First-principles data

## Lu4AsTe3 in Cmmm, under 1.5 GPa
LDA results
density of states within about 0.2 eV of the Fermi level: 0.400 states/eV per atom

## Po in P3_221
SCAN+rVV10 results
remark: doubtful: it relaxed to a cell whose proportions differ from the given one's by over 8%
density of states within about 0.2 eV of the Fermi level: 0.475 states/eV per atom
mean Fermi velocity: 10.37 10⁵ m/s